First-principles data

SiC [P6_3mc], 6H, (0001)[2-1-10] shear, all other stress components relaxed / r2SCAN meta-GGA / relative change in shear-plane spacing at 21% shear strain: 0.6 % / relative change in shear-plane spacing at 24.5% shear strain: 0.8 % / relative change in shear-plane spacing at 28% shear strain: 0.8 % / relative change in shear-plane spacing at 31.5% shear strain: 0.8 %